formula	symmetry	case	theory	result
D022 titanium trialuminide	I4/mmm	+3% (001) biaxial strain, out-of-plane dimension fixed	MACE-MPA-0 (machine-learned potential)	ΔE vs. the undeformed cell 24.43 meV/atom; average in-plane stress (tensile positive) 7.656 GPa
orthorhombic Co1 Ge1 Mg1 O4	Imma	(010) biaxial strain, ε = -0.5%	DFT-PBEsol	mean atomic volume 10.2 Å3/atom
Sn5S9Se	-	sheet, +1% biaxial strain in its plane	MACE-MPA-0+D3(BJ) (machine-learned potential)	ΔE vs. the undeformed cell 2.402 meV/atom; mean in-plane 2D stress (positive = tensile) 0.950 N/m
orthorhombic ordered In0.8Ga0.2As	Imm2	-	PET-MAD-S 1.6+D3(BJ) (machine-learned potential)	mean atomic volume 26.8 Å3/atom